DFT results

A neutral S-on-Ti antisite in a sheet of TiS3 (32-atom cell) was studied in hybrid DFT (HSE06) (remark: doubtful), where its E_vac − E_VBM equals 5.42 eV.
The (100) surface of Sr5SSe4 in I4/mmm (4.4 Å film) was studied in DFT (PBEsol), where its E_vac − E_VBM equals 4.57 eV.
Within TASK, a (010)-oriented monoclinic Pb4AsI5 surface in C2/m (thickness t = 8.9 Å) is found to have an E_vac − E_VBM of 5.34 eV.
Within r²SCAN+SOC, the (110) surface of HgF2 in Fm-3m (9.8 Å film) is found to have an E_vac − E_VBM of 7.44 eV.
Within r²SCAN+D4, an atomically thin sheet of ordered GaTe0.5S0.5 is found to have an E_vac − E_VBM of 5.75 eV.
a (11-20)-oriented rhombohedral BaLaNO surface in R3m (thickness t = 11.3 Å) was studied in HISS, where its E_vac − E_VBM equals 2.74 eV.
a (100)-oriented tetragonal CdZn2STe2 surface in I-4m2 (thickness t = 6.3 Å) was studied in rMS-RPBEl, where its E_vac − E_VBM equals 5.04 eV.
Within HSE12s, an atomically thin sheet of monoclinic ordered MoSe1.5Te0.5 in P2/m (N = 2 layers) is found to have an E_vac − E_VBM of 5.06 eV.
Within sX-LDA, a sheet of HfZrS4 is found to have an E_vac − E_VBM of 7.08 eV.
An atomically thin sheet of orthorhombic CoTeMoO6 in P2_12_12 (N = 2 layers) was studied in hybrid DFT (HSE06) (remark: not the ground state), where its E_vac − E_VBM equals 7.89 eV.
Within HSE12, an atomically thin sheet of rhombohedral MgTe in R-3m (N = 4 layers) is found to have an E_vac − E_VBM of 6.22 eV.
Within DFT (PBEsol), a (100)-oriented orthorhombic BaMg2O3 surface in Immm (thickness t = 3.5 Å) is found to have an E_vac − E_VBM of 4.29 eV.
The (100) surface of Pb7S2Se2Te3 in P-1 (8.9 Å film) was studied in r²SCAN+rVV10, where its E_vac − E_VBM equals 4.78 eV.
Within WC, a neutral copper vacancy in a sheet of CuSO4 (cell size N_atoms = 24) is found to have an E_vac − E_VBM of 7.71 eV.
a (100)-oriented tetragonal FrK2NbO4 surface in I-42m (thickness t = 16.2 Å) was studied in DFT (PBEsol) (remark: doubtful: the cell isn't fully relaxed), where its E_vac − E_VBM equals 5.43 eV.
Within DFT-LDA, the (010) surface of In2PSb in Cm (6.6 Å film) is found to have an E_vac − E_VBM of 5.01 eV.